crystal & case & method & remark & G(TS4) − G(separated reactants) at 25 °C (TS4 involving 2 H transfers) [kJ/mol] & ΔG(TS5) vs. separated reactants (H transfer, 25 °C) [kJ/mol] & Gibbs free energy of the fifth intermediate (adduct) relative to the separated reactants at 25 °C [kJ/mol] & ΔG‡ of the Si-N bond-breaking transition state TS6 with respect to the separated reactants at 25 °C [kJ/mol] & Gibbs free energy of the product complex relative to the separated reactants at 25 °C [kJ/mol] \\
\hline
HF2⁻-induced splitting of the Si–N bond of the water-solvated silicon nitride cluster SiF3-NHSiF3 & microsolvated by 3 extra waters, 1 mol/L etchant, associative route & ωB97M-V/SMD//B3LYP-D4 & this method missed its lab check & -13.6 & -46.7 & -51.0 & -46.0 & -96.7 \\